Calculated properties

With PET-OMAD-S (machine-learned potential), we obtain for the palladium platinum cobalt oxide PdPt2Co3O6 [C2/m, No. 12] a mixing enthalpy with respect to R-3m PdCoO2 and R-3m PtCoO2 of 0.304 meV/atom.